Calculations on Cs2Na4CuAgO4 [Cmmm] with rSCAN (remark: doubtful: it includes the strain energy of another functional's geometry) yield a formation energy referenced to the I4/mmm phases of CsNa2CuO2 and CsNa2AgO2 of 3.248 meV per atom.